ordered AlP$_{0.5}$Sb$_{0.5}$ (#156), 0.5 GPa / DFT (PBEsol) (remark: doubtful: the gap is so narrow that the bands may be inverted) / directional harmonic mean hole mass ⟨1/m$_h$*⟩⁻¹: 0.264 m_e